Calculations on the strontium copper fluoride SrCuF5 (C2/c, monoclinic) with r²SCAN yield a mean atomic volume of 15.3 Å^3/atom.
Calculations on the lithium nickel silicide LiNi3Si (R3m, rhombohedral) with r²SCAN yield a mean atomic volume of 10.3 Å^3/atom.